WZrRuN2 (space group #160)
functional: PET-OMat-S (machine-learned potential)
V/N: 12.2 Å^3/atom

CrB-type NbB, (010) in-plane biaxial strain of +3%
functional: AM05
electronic DOS in a window of about ±0.2 eV centered on the Fermi energy: 0.239 states/eV per atom
mean magnitude of the group velocity on the Fermi surface: 5.421 10⁵ m/s

Y3ScBi4O12 (space group Pm)
functional: r2SCANh
calculated smallest valence-to-conduction band gap at the same k-point: 3.434 eV

CdAs2S4 (space group #166)
functional: HLE16
remark: doubtful
mh* (harmonic average over directions): 1.817 m_e

MoLa2O6 (space group #121)
functional: DFT (PBEsol)
remark: doubtful
mh* (harmonic average over directions): 2.112 m_e

YBa4SbO8 (space group #65)
functional: MACE-MPA-0 (machine-learned potential)
lowest q = 0 optical phonon frequency ν_opt (minus sign if imaginary): -79.47 cm⁻¹

hexagonal Laves phase Co3Mn2Ge (space group #194), (11-20) in-plane biaxial strain of -0.5%
functional: PBEsol+DMFT
largest lasting magnetic moment of any d shell in the paramagnetic regime: 3.602 Bohr magnetons
largest instantaneous d-electron local moment: 3.748 Bohr magnetons

PdNi2B (space group Cmcm)
functional: SCAN
electronic DOS in a window of about ±0.2 eV centered on the Fermi energy: 0.602 states/eV per atom